At the RPBE//rev-vdW-DF2 level, TaCl5* scission to TaCl4* + Cl* on Al-terminated Al3Ta (110) precovered by 7.2 Cl nm⁻² (simulation cell of 1.4 nm² in the surface plane) (remark: the surface itself rearranges; the layer rearranges into a lower form than its reference; the barrier may be far too high, as the path may not begin at the reactant's lowest pose; counts from the reactant's rearranged layer; may include a further rebuilding of the surface; DFT didn't follow the whole path; the reactant is unbound in this method, so this means little) shows a transition-state energy relative to the adsorbed reactant of 2.28 eV.